Calculated properties

We ran rev-vdW-DF2 on ZrWMo<sub>2</sub>S<sub>8</sub> [P3m1] and found that its average DOS within approximately ±0.4 eV of the Fermi level is 0.142 states/eV per atom.
When the S<sub>Se</sub> defect (8-fold site) in Pd<sub>3</sub>Se<sub>2</sub> [Cmcm] (1/12 substitution) is calculated with GGA-PBEsol, the substitution energy E<sub>sub</sub> is 0.2 eV.
We ran mBEEF on BaInGe [P3m1] and found that its average DOS within approximately ±0.2 eV of the Fermi level is 0.413 states/eV per atom and its avg. Fermi velocity v<sub>F</sub> is 5.934 10⁵ m/s.
When Ge<sub>3</sub>C<sub>5</sub> [Cm] is calculated with AM05 (remark: doubtful), the electron band mass is 0.44 mₑ.
We ran HSE on the (001) surface of anti-PbCl2-type caesium sulfide (film 15.4 angstroms in thickness) and found that its surface energy is 0.1 J m⁻².
We ran r²SCAN on the I<sub>At</sub> defect (4-fold site) in CsCaAt<sub>3</sub> [Cmcm] (16.7% I doping) and found that its calculated largest E<sub>g</sub> near the Fermi energy is 3.492 eV and its calculated electronic gap between occupied and empty levels is 3.492 eV.
We ran GGA-PBEsol on the (100) surface of LaNiGe [P4/nmm] (6.3 Å film) and found that its workfunction is 2.8 eV.
We ran MACE-MPA-0 (machine-learned potential) on the neutral O<sub>i</sub> defect in Ba<sub>2</sub>ZnN<sub>2</sub> [I4/mmm] (25-atom cell, μ<sub>i</sub> = μ<sub>i</sub>(pure element)) and found that its formation energy is -2.5 eV.